DFT results

We ran r²SCAN on a Sr-for-Hf substitution in HfO₂ (space group Pca2₁) (net magnetization 0 μB (q = 0), 1 μB (q = -1)) (remark: one charge is never the lowest (negative U); such values missed their lab check) and found that its effective phonon energy (charge 0, along the 0/-1 configuration coordinate) is 31 meV and its effective phonon energy (charge -1, along the 0/-1 configuration coordinate) is 21 meV.
We ran HSE on a pair made of a Li-for-Zn substitution and an Al-for-Ga substitution in ZnGaInO₄ (space group P2/m) (cation-ordered structure, total magnetic moment 2 μB for q = +1 and 1 μB for q = 0) (remark: the pair isn't bound at some charges; such values missed their lab check) and found that its effective phonon energy (charge +1, along the +1/0 configuration coordinate) is 27 meV, its relaxation energy (charge 0, from the geometry of charge +1) is 1.14 eV, its Huang Rhys factor (charge 0, from the geometry of charge +1) is 30 and its effective phonon energy (charge 0, along the +1/0 configuration coordinate) is 34 meV.
We ran DD-r2SCAN on a Ca-for-Sn substitution in rutile SnO₂ (μ_tot(q = +2) = 2 μB, μ_tot(q = +1) = 3 μB, q = +2 in a metastable atomic configuration) (remark: may be a broken-symmetry spin state; the spin is unsure; such values missed their lab check) and found that its effective phonon energy (charge +2, along the +2/+1 configuration coordinate) is 28 meV, its relaxation energy (charge +1, from the geometry of charge +2) is 1.35 eV, its Huang Rhys factor (charge +1, from the geometry of charge +2) is 37, its effective phonon energy (charge +1, along the +2/+1 configuration coordinate) is 32 meV and its emission width at 0 K (electron capture at charge +2) is 0.53 eV.
We ran r²SCAN on a Cr-for-La substitution in hexagonal La₂O₃ (space group P3̄m1) (net magnetization 1 μB (q = +4), 0 μB (q = +3)) (remark: one charge would lose its carrier to a band; such values missed their lab check) and found that its effective phonon energy (charge +4, along the +4/+3 configuration coordinate) is 16 meV, its relaxation energy (charge +3, from the geometry of charge +4) is 0.76 eV, its Huang Rhys factor (charge +3, from the geometry of charge +4) is 25, its effective phonon energy (charge +3, along the +4/+3 configuration coordinate) is 23 meV and its emission width at 0 K (electron capture at charge +4) is 0.42 eV.
We ran DD-r2SCAN on an Y-for-Zr substitution in zircon (ZrSiO₄) (net magnetization 2 μB (q = +1), 1 μB (q = 0)) (remark: such values missed their lab check) and found that its effective phonon energy (charge +1, along the +1/0 configuration coordinate) is 37 meV, its relaxation energy (charge 0, from the geometry of charge +1) is 1.46 eV, its Huang Rhys factor (charge 0, from the geometry of charge +1) is 30, its effective phonon energy (charge 0, along the +1/0 configuration coordinate) is 43 meV and its emission width at 0 K (electron capture at charge +1) is 0.65 eV.
When F on O's site next to a vacancy of Ga in β-Ga2O3 (space group C2/m) (on the Ga site with 4 O neighbours at a mean 1.84 Å and the O site with 3 Ga neighbours at a mean 1.91 Å, net spin 2 μB at charge 0 and 1 μB at charge -1) is calculated with r²SCAN (remark: such values missed their lab check), the effective phonon energy (charge 0, along the 0/-1 configuration coordinate) is 29 meV, the relaxation energy (charge -1, from the geometry of charge 0) is 1.04 eV, the Huang Rhys factor (charge -1, from the geometry of charge 0) is 24, the effective phonon energy (charge -1, along the 0/-1 configuration coordinate) is 37 meV and the emission width at 0 K (electron capture at charge 0) is 0.51 eV.
When a Ga-for-Ti substitution in rutile TiO₂ (net magnetization 1 μB (q = 0), 0 μB (q = -1)) is calculated with HISS (remark: depends on the cell's size; such values missed their lab check), the effective phonon energy (charge 0, along the 0/-1 configuration coordinate) is 35 meV, the relaxation energy (charge -1, from the geometry of charge 0) is 1.59 eV, the Huang Rhys factor (charge -1, from the geometry of charge 0) is 40, the effective phonon energy (charge -1, along the 0/-1 configuration coordinate) is 36 meV and the emission width at 0 K (electron capture at charge 0) is 0.58 eV.
We ran r²SCAN on a Li-for-Be substitution in alpha-BeO (net magnetization 1 μB (q = 0), 0 μB (q = -1)) (remark: such values missed their lab check) and found that its effective phonon energy (charge 0, along the 0/-1 configuration coordinate) is 59 meV, its relaxation energy (charge -1, from the geometry of charge 0) is 0.77 eV, its Huang Rhys factor (charge -1, from the geometry of charge 0) is 7.0, its effective phonon energy (charge -1, along the 0/-1 configuration coordinate) is 95 meV and its emission width at 0 K (electron capture at charge 0) is 0.76 eV.
We ran HSE on a Ga-for-Zr substitution in monoclinic ZrO₂ (μ_tot(q = +1) = 2 μB, μ_tot(q = 0) = 1 μB, q = +1 in a metastable atomic configuration) (remark: the same atoms are lower as another defect; such values missed their lab check) and found that its effective phonon energy (charge +1, along the +1/0 configuration coordinate) is 31 meV, its relaxation energy (charge 0, from the geometry of charge +1) is 1.23 eV, its Huang Rhys factor (charge 0, from the geometry of charge +1) is 30, its effective phonon energy (charge 0, along the +1/0 configuration coordinate) is 36 meV and its emission width at 0 K (electron capture at charge +1) is 0.57 eV.
We ran r²SCAN on a Sr-for-Hf substitution in ZrHfO₄ (space group Pc) (net magnetization 2 μB (q = +2), 1 μB (q = +1)) (remark: the same atoms are lower as another defect; such values missed their lab check) and found that its effective phonon energy (charge +2, along the +2/+1 configuration coordinate) is 24 meV, its relaxation energy (charge +1, from the geometry of charge +2) is 1.05 eV, its Huang Rhys factor (charge +1, from the geometry of charge +2) is 31, its effective phonon energy (charge +1, along the +2/+1 configuration coordinate) is 28 meV and its emission width at 0 K (electron capture at charge +2) is 0.42 eV.